First-principles data

monoclinic ZrO2 (space group P21/c, monoclinic), nearest-neighbor V_O–C_O pair, charge -1, spin 1/2, on the O site with 4 Zr at a mean 2.21 Å and the O site with 3 Zr at a mean 2.09 Å, about C1 symmetry, nucleus: Zr with 6 O at 2.04 to 2.28 Å, with the most spin by DD-PBE0 on HSE06 geometries (remark: hardly checked against measurements for such a metal; the orbital term is left out, and may be large; the isotropic part lacks core polarization) -> axial hyperfine parameter b of ⁹¹Zr (defined by A∥ = a + 2b) -15.3 MHz